DFT results

formula	system	theory	remark	result
SiHI2 at Si-terminated MoSi2(112) (tetragonal polymorph) precovered by 4.0 N(CH3)2 per nm²	1.24 nm² cell	optB88-vdW//rev-vdW-DF2	the same calculation in rev-vdW-DF2 missed its lab check on clean surfaces; the surface itself rearranges	ΔE_f (vs. HI(g), SiH4(g), H2(g)) -1.63 eV
In_Al near the a-Al2O3/a-In3GaZn2O8 interface	0.3 Å into the amorphous Al2O3 from interface 1, at a site bonded to 4 O, Fermi level at the VBM of amorphous In3GaZn2O8, against tetragonal In and fcc Al	HSE06	one site in one model; a hybrid's energy for a metal is a doubtful reference; not checked against measurements	ΔE_f, charge state 0 4.53 eV